First-principles data

With r2SCAN+rVV10, we obtain for Cd₃Zn₂TeSe₄ in C2 a volume of 26.9 Å³/atom. With HSE06, we obtain for Ba₃Sc₂O₆ in I4/mmm an a-axis lattice thermal conductivity at 300 K (BTE, HSE06) of 4.56 W/mK, a HSE06 phonon thermal conductivity in the b direction at 300 K from Boltzmann transport theory of 4.56 W/mK, a component of the lattice thermal conductivity tensor along c at 300 K (DFT-HSE06, BTE) of 2.77 W/mK, a HSE06 BTE mean free path Λ_50 at 50% thermal conductivity accumulation at 300 K of 12.4 nm, an orientation-averaged phonon thermal conductivity at 300 K excluding phonon-isotope scattering (BTE with the HSE06 hybrid functional) of 3.97 W/mK and a proportion of heat-carrying phonon scattering due to 4-phonon interactions at 300 K (Peierls-Boltzmann equation, HSE06 hybrid functional) of 11.5 %. Calculations on the (311) surface plane of fcc Pr with r2SCAN+rVV10 yield an E_surf of 1.07 J m⁻². With r2SCAN+rVV10, we obtain for Ag2GaTe3 in Imm2 a magnetic moment of 0.00 μB per atom. Calculations on rhombohedral Sb2Se3 in R-3m with Meep, on r2SCAN+D4 with the gap of HSE06 yield an ER of the wire-grid polarizer (WGP) at 193 nm of 7.2 dB and a transmittance of the wire-grid polariser at a wavelength of 193 nm of 21 %. With r2SCAN+U, we obtain for CuMn2O6 in P-31m an E_f of -1.25 eV atom⁻¹. Calculations on Hf₃TiIn₂C₂ in P3m1 with r2SCAN yield a volume of 17.0 Å³/atom. With r2SCAN, we obtain for the (110) surface of ZnIn2SnAs4 in I-42m an E_surf of 0.62 J m⁻².